Computed values

monoclinic HfO2 (space group P21/c), S–Ta complex (S(O)–Ta(Hf)), lowest formation energy configuration for each q / DD-r2SCAN (remark: the supercell may bias an open shell's anisotropy; not checked against measurements) / rate of change of formation energy with (001) in-plane biaxial tensile strain at charge 0 -254 meV/% / strain coefficient of the formation energy for uniaxial stress along [100], tension positive, charge state q = 0 -13 meV/%